{"formula": "Mg9 Pd3 Sr1", "sg": "C2/m, no. 12", "xc": "r²SCAN", "L* (CIELAB colour)": 90, "CIELAB a* (+ red, − green)": -1, "yellowness (b*)": 11, "chroma (C*_ab)": 11}
{"formula": "O8 S2 Sc1 Tl1", "sg": "C2/m, no. 12", "xc": "r²SCAN", "m_e* [mₑ]": 3.60}
{"formula": "Br1 Cl3 Pt1 Tl2", "sg": "Amm2, no. 38", "xc": "r2SCAN+rVV10", "formation energy [eV per atom]": -0.90}
{"formula": "La4BiNTe", "sg": "Cmcm", "xc": "r2SCAN+rVV10", "nearest-neighbour La–N distance [Å]": 2.24, "nearest-neighbour La–Te distance [Å]": 3.32, "nearest-neighbour La–Bi distance [Å]": 3.40}
{"formula": "Gd7Pd3", "sg": "P63mc", "xc": "r²SCAN", "EFG tensor eigenvalue V_zz for Pd [×10²¹ V/m²]": 11.5, "EFG asymmetry parameter η at the Pd site": 0.01, "absolute value of the nuclear quadrupole coupling constant of palladium [MHz]": 184, "highest zero-field quadrupole resonance frequency of the Pd nuclei [MHz]": 55.1}
{"formula": "Li2TlBiBr6", "sg": "R-3", "xc": "r2SCAN+rVV10", "energy separation ΔE to the next valence band [eV]": 0.86}
{"formula": "Co1 Fe1 Hf1", "sg": "Imma, no. 74", "xc": "r²SCAN", "V/N [A^3/atom]": 14.1}
{"formula": "Cr1 Si4 W1", "sg": "P4/mmm, no. 123", "xc": "r²SCAN", "ε_2^inter(3 eV)": 16, "ε_2^inter(5 eV)": 28}
{"formula": "N4 Pu1 Sr2 Zr1", "sg": "P2/m, no. 10", "xc": "r²SCAN", "net magnetization [μB/atom]": 0.50}
{"formula": "Pt5 Rh1", "sg": "C2/m, no. 12", "xc": "r²SCAN", "calculated SOC-corrected band gap [eV]": 0.00}
{"formula": "SrCa4La", "sg": "P4/mmm", "xc": "r²SCAN", "bare conduction-electron plasma energy E_p [eV]": 2.36, "lowest bare plasma energy over all polarisations [eV]": 1.54, "lowest plasmon excitation energy [eV]": 4.24, "width of the transparent window on the high-energy side of the plasmon [eV]": 0.00, "plasmonic quality factor −ε_1/ε_2 at 633 nm": 1.2, "solar absorptivity of the opaque material [%]": 33}
{"formula": "Ag1 La1 Y2", "sg": "P4/mmm, no. 123", "xc": "r²SCAN", "elastic constant C11 [GPa]": 74.9, "elastic constant C12 [GPa]": 19.5, "elastic constant C13 [GPa]": 36.1, "elastic constant C33 [GPa]": 58.1, "elastic constant C44 [GPa]": 35.0, "elastic constant C66 [GPa]": 22.6}
{"formula": "SrCaAg10", "sg": "Pmmm", "xc": "r²SCAN", "g(E_F) [per eV per atom]": 0.35}
{"formula": "Cs2LiCoO4", "sg": "Fddd", "xc": "HSE06", "calculated smallest direct gap [eV]": 2.42}
{"formula": "Co1 Fe1 Si2 Zr1", "sg": "I-4m2, no. 119", "xc": "r²SCAN", "R(450 nm) [%]": 41, "R(550 nm) [%]": 41, "R(633 nm) [%]": 47, "R(650 nm) [%]": 47}
{"formula": "Ba3 Bi4 Mg2", "sg": "C2/m, no. 12", "xc": "r2SCAN+rVV10", "number of electrons in occupied 5p states per Ba atom": 6.0, "occupied Ba 5p band center relative to the valence band maximum [eV]": -13.96, "number of electrons in occupied 6s states per Bi atom": 1.9, "occupied Bi 6s band center relative to the valence band maximum [eV]": -10.44, "number of electrons in occupied 6p states per Bi atom": 4.6, "occupied Bi 6p band center relative to the valence band maximum [eV]": -1.89}